Relaxed structures from a DFT study of the gas-phase abstraction IrCl(CO)3 + SiCl3 → Ir(CO)3 + SiCl4

They can include metastable forms and fragments. Learned potentials proposed many of the starting structures.

The reactants' complex (3 C, 4 Cl, 1 Ir, 3 O and 1 Si atoms, doublet), relaxed in ωB97X-D3(BJ):
12
pbc="F F F"
Ir -0.682 -0.122 0.585
C 0.393 0.23 2.178
O 1.077 0.388 3.067
C -1.04 1.717 0.286
O -1.239 2.82 0.094
C -1.965 -0.709 -0.765
O -2.648 -1.098 -1.582
Cl -0.399 -2.389 1.081
Cl 1.553 1.616 -1.754
Si 1.167 -0.198 -0.872
Cl 0.893 -1.521 -2.404
Cl 2.889 -0.735 0.086
